Calculated properties

Compound	Space group	Case	Functional	RPA-corrected vacancy formation energy of the most electronegative element [eV]
Sc3Si5	P-62m	neutral point defect V_Si	r²SCAN with the RPA's correction	0.40
Cu2MgGeSe4	I-42m	neutral Se vacancy	r²SCAN+rVV10 with the RPA's correction	2.42
TiTaC2	P4/mmm	neutral point defect V_C	r²SCAN with the RPA's correction	0.71
Ti3Si	P63/mmc	neutral point defect V_Si	r²SCAN with the RPA's correction	3.94
Zr4N3	C2/m	neutral point defect V_N	r²SCAN with the RPA's correction	3.79
rocksalt niobium carbide	Fm-3m	neutral point defect V_C	r²SCAN with the RPA's correction	0.40
ordered W0.875Mo0.125	Im-3m	neutral point defect V_W	r²SCAN with the RPA's correction	3.93
Zr6N5	C2/m	neutral point defect V_N	r²SCAN with the RPA's correction	3.49
AlB2-type zirconium diboride	-	neutral point defect V_B	r²SCAN with the RPA's correction	3.50